r2SCAN predicts that a Ga atom (bonded to 5 O; 2.11 Å from the defect) at an O vacancy holding two H (charge +2; as one H on metal and a hydroxyl; the missing O was bonded to 3 Ga; nearest metals Ga at 1.6 Å, Ga at 2.1 Å, Ga at 2.7 Å, Ga at 2.9 Å and In at 3.4 Å) in a-InGaZnO4 obtained at a quenching rate of 3 K ps⁻¹ (remark: not checked against measurements; a learned potential made the glass; includes a lasting rearrangement of the glass; without the cell's charged background, about 0.2 eV higher per unit of positive charge; with the core hole its sign may differ) has an initial-state Ga 1s core-level shift (CLS) from the mean Ga binding energy in the defect-free film of 0.32 eV and an initial-state Ga 1s core-level shift (CLS) from the same atom's binding energy in the pristine structure of 0.24 eV.